compound  symmetry  case  theory  remark  result
Ti-Ni-Cu-Zn compound TiNiCuZn  F4̄3m  point defect Pt_{Cu}, 1 in 8  r²SCAN+rVV10  -  substitution energy -1.49 eV
MgY₂Te₄ (magnesium yttrium telluride)  I4₁/amd  point defect P_{Te}, 1 in 16  GGA-PBEsol  -  cell parameter a 8.669 Å; unit cell dimension c 12.43 Å; mean dopant-site bond length (CN = 4) 2.662 Å; relative change in mean atomic volume -2.187 %
L12-ordered CoPt₃  -  point defect Pd_{Pt}, 1 in 24  GGA-PBEsol  -  substitution energy 0.10 eV
Ta4Nb2C3  P3m1  N substituting for C (site 1 of 3), 1 in 12  r²SCAN  -  density of states within about 0.4 eV of the Fermi energy 0.303 states/eV per atom
Pt8Ge  I4/mmm  -  GGA-PBEsol  -  lowest q = 0 optical phonon frequency ν_opt (minus sign if imaginary) 73.65 cm^-1
Ca4MgAg  P4/mmm  In substituting for Mg, 11.1% In  GGA-PBEsol  -  density of states within about 0.4 eV of the Fermi energy 0.879 states/eV per atom
Hg-Mo-Ni-Ir compound HgMoNiIr  I4/mmm  -  HSE  -  E_f 0.07 eV per atom
ScO₂ (scandium oxide)  C2/m  point defect Zr_{Sc}, 1 in 8  PET-OMat-S (machine-learned potential)  -  substitution energy -0.36 eV
Be₂HgZnSe₄ (beryllium mercury zinc selenide)  Cm  (010) slab, 5.8 Å film  HSE  -  calculated minimum direct energy gap 2.727 eV
CsKSeF6  P312  neutral Li interstitial, 27-atom cell, from the pure elements  r²SCAN  -  E_f 0.50 eV
RbScO₂ (rubidium scandium oxide)  I4̄2d  -  SevenNet-0 (machine-learned potential)  -  single-crystal elastic constant C44 26.17 GPa; VRH Poisson's ratio 0.314; speed of sound (longitudinal, polycrystalline) 4.560 km s⁻¹; polycrystalline shear wave velocity 2.375 km s⁻¹; Debye temperature from elastic constants 292.2 K
Ti4FeZn  P4/mmm  (110) surface, 10.4 Å film  GGA-PBEsol  -  density of states within about 0.2 eV of the Fermi energy 1.054 states/eV per atom
Mg-Nb-Zn compound MgNbZn₂  P4/mmm  (110) slab, 8.3 Å film  mBEEF  doubtful  density of states within about 0.2 eV of the Fermi energy 0.512 states/eV per atom
La₄Si₂Sb  I4̄2d  point defect Ni_{Si}, 1 in 8  LDA  doubtful: it includes the strain energy of another functional's geometry  substitution energy 1.60 eV
Co-Au-Sn compound CoAuSn₄  R3̄m  -  r²SCAN  -  calculated E_g 0.00 eV
Ba-Pd-Au compound Ba₃Pd₄Au₄  I4̄2m  point defect V_{Au}⁰, 33-atom cell  r²SCAN+SOC  -  density of states within about 0.4 eV of the Fermi energy 0.236 states/eV per atom
TaV₃Te₈ (tantalum vanadium telluride)  R3̄m  free-standing 2D crystal, 2 layers  PBEsol+DMFT  -  max. long-lived d moment (PM state) 1.497 μB; max. d-shell μ_inst 2.312 μB; quasiparticle mass renormalisation 2.776
Lu₂S₂Te (010)  Immm  7.8 Å film  PET-OMat-S (machine-learned potential)  -  surface energy σ 0.37 J m-2
Po₃Se  Im3̄m  -  r²SCAN  -  density of states within about 0.4 eV of the Fermi energy 0.620 states/eV per atom; VRH Poisson's ratio 0.426; speed of sound (longitudinal, polycrystalline) 2.721 km s⁻¹; polycrystalline shear wave velocity 0.975 km s⁻¹; Debye temperature from elastic constants 102.3 K
LaBiO₄ (lanthanum bismuth oxide)  C2/c  (001) slab, 8.3 Å film  GGA-PBEsol  -  E_vac − E_CBM 5.09 eV
Ag4Zn5  -  (100) film, about 8 Å thick ({110} on the underlying cubic axes), with Cu for the outermost Ag  r²SCAN  -  E_vac − E_F 4.16 eV
Sn3Ge3Si4  Imm2  -  GGA-PBEsol  doubtful: it relaxed to a cell whose proportions differ from the given one's by over 8%  ΔE_mix vs. Imm2 Ge₃Si₂ and Imm2 Sn₃Si₂ 24.34 meV atom⁻¹
Sr-Ca-Zn-Ga compound SrCa₂Zn₂Ga₂  R3̄m  -  PET-OMAD-S (machine-learned potential)  -  modulus of rigidity (Hill average) 22.25 GPa; E_Hill 53.91 GPa; single-crystal elastic constant C11 88.66 GPa; single-crystal elastic constant C12 19.48 GPa; single-crystal elastic constant C13 22.65 GPa; single-crystal elastic constant C33 25.56 GPa
Nb8As3P5  Amm2  -  OFR2  -  calculated electronic gap between occupied and empty levels 0.000 eV
ZnMg₃S₄ (zinc magnesium sulfide)  Fmm2  -  GLLB-SC  -  calculated E_g 5.47 eV
Nb3Sb  Pm-3n  neutral Nb vacancy, 32-atom cell, Nb-rich  GGA-PBEsol  -  E_f 2.66 eV
Cs₂InCrI₅Cl  I4mm  -  GGA-PBEsol  not the ground state  hole effective mass (harmonic mean over directions) 0.464 m_e; ω_max(Γ) of the simulation cell 265.2 cm^-1; largest single-site spin moment (m_max) 2.892 μB
Mg2Rh2Zn  P4/mbm  -  r²SCAN  -  density of states within about 0.4 eV of the Fermi energy 0.514 states/eV per atom
RbAgC₂ (rubidium silver carbide)  P4/mmm  point defect As_{C}, 1 in 16  LDA  doubtful: it includes the strain energy of another functional's geometry  substitution energy 1.74 eV
BaAu₆Ge (barium gold germanide)  R3̄m  (112̄0) slab, 10.2 Å film  WC  -  E_vac − E_F 4.32 eV
MnN  I4/mmm  P substituting for N, 1 in 16  r²SCAN  doubtful  net spin magnetization integrated over the cell 0.271 μB
GaAl₇As₄Sb₄  R3m  point defect Al_{As}⁰ (site 4 of 4), 48-atom cell  GGA-PBEsol  doubtful: the moment doesn't fit the electron count, so bands are partly filled on this k-mesh  net spin magnetization integrated over the cell 1.389 μB; largest single-site spin moment (m_max) 0.195 μB